Crystal, Case, Functional, Remark, Effective coordination number of O, Mean bond length around O [Å]
polar orthorhombic (Pca21) HfO2 with In on 3.12% of the cation sites and Nb on 3.12% of the cation sites, "stress-free, one quasi-random Hf30InNbO64 cell", r2SCAN+rVV10, -, 3.4, 2.128
"tetragonal (P42/nmc) HfO2 with Al on 6.25% of the cation sites, Ti on 3.12% of the cation sites and compensating vacancies on 1.56% of the O sites", "stress-free, one quasi-random Hf29Al2TiO63 cell", r2SCAN+rVV10, "the tetragonal cell is distorted, and is tetragonal only on average", 3.2, 2.095
monoclinic (P21/c) Hf0.5Zr0.5O2 with Mg on 6.25% of the cation sites and compensating vacancies on 3.12% of the O sites, "clamped to the polar phase's (111) plane at 0% biaxial strain, in its own lowest orientation, one quasi-random Hf15Zr15Mg2O62 cell", r2SCAN+rVV10, the monoclinic phase is strongly distorted, 3.2, 2.125
"orthorhombic antipolar Hf0.5Zr0.5O2 (space group No. 61, Pbca) containing aluminum on 6.25% of its cation sites and charge-balancing oxygen vacancies on 1.56% of its O sites", "in-plane lattice fixed to the polar phase's (111) plane at -3% biaxial strain, most stable orientation of this phase, one Hf15Zr15Al2O63 special quasirandom structure", r2SCAN+rVV10, -, 3.3, 2.101
polar orthorhombic (Pca21) Hf0.5Zr0.5O2 with Gd on 12.5% of the cation sites and compensating vacancies on 3.12% of the O sites, "(001) film at 0% biaxial strain, one quasi-random Hf14Zr14Gd4O62 cell", r2SCAN+rVV10, -, 3.3, 2.146
P21/c Hf0.5Zr0.5O2 with 18.8% of the cations replaced by Ti, "fully relaxed, single Hf13Zr13Ti6O64 SQS", r2SCAN+rVV10, -, 3.3, 2.102
Pca2₁ ZrO2 with Lu on 6.25% and Ta on 6.25% of the cation sites, "fully relaxed, single Zr28Lu2Ta2O64 SQS", r2SCAN+rVV10, -, 3.4, 2.140
"cation-anion co-doped HfO2 (Ta on 12.5% of metal sites, N on 6.25% of anion sites) in the antipolar orthorhombic Pbca phase", "fully relaxed, single Hf28Ta4O60N4 SQS", r2SCAN+rVV10, -, 3.4, 2.126
"non-polar orthorhombic (Pbcn) HfO2 with Gd on 6.25% of the cation sites, Ce on 3.12% of the cation sites and compensating vacancies on 1.56% of the O sites", "stress-free, one quasi-random Hf29Gd2CeO63 cell", r2SCAN+rVV10, -, 2.8, 2.087
"Hf0.5Zr0.5O2 in the tetragonal P42/nmc structure with La replacing 6.25% of the cations, charge-balanced by vacancies on 1.56% of the O sites", "in-plane lattice fixed to the polar phase's (001) plane at -2% biaxial strain, most stable orientation of this phase, one Hf15Zr15La2O63 special quasirandom structure", r2SCAN+rVV10, -, 3.4, 2.144
"orthorhombic antipolar Hf0.5Zr0.5O2 (space group No. 61, Pbca) containing gadolinium on 6.25% of its cation sites and charge-balancing oxygen vacancies on 1.56% of its O sites", "in-plane lattice fixed to the polar phase's (111) plane at +3% biaxial strain, most stable orientation of this phase, one Hf15Zr15Gd2O63 special quasirandom structure", r2SCAN+rVV10, -, 3.3, 2.157
tetragonal (P42/nmc) Hf0.5Zr0.5O2 with Y on 6.25% of the cation sites and compensating vacancies on 1.56% of the O sites, "clamped to the polar phase's (001) plane at -1% biaxial strain, in its own lowest orientation, one quasi-random Hf15Zr15Y2O63 cell", r2SCAN+rVV10, -, 3.4, 2.151